{"formula": "additional Ar atom in a-Ta2N", "case": "in one cell, at the highest saddle of the easiest endless path, with nearby atoms Ta 2.38, Ta 2.41, Ta 2.42, N 2.52, Ta 2.56, N 2.58, N 2.73 Å away, without zero-point energy", "xc": "r²SCAN", "remark": "not checked against measurements; the glass itself settled at a site, which makes this unsure; the chain of hops may not join up in DFT; for H in metallic glasses such barriers are mostly above the measured ones; a learned potential made the glass", "activation energy of diffusion [eV]": 5.74}
{"formula": "Ti5Si3", "sg": "P63/mcm", "case": "Si_Ti-V_Ti pair", "xc": "PBEsol", "remark": "the same calculation in r2SCAN missed its lab check on diffusion in compounds; a lower path may exist; the path runs obliquely to this direction", "migration barrier (along c) [eV]": 1.73, "activation energy of diffusion, formation plus migration (along c, stoichiometric crystal at 300 °C) [eV]": 7.81}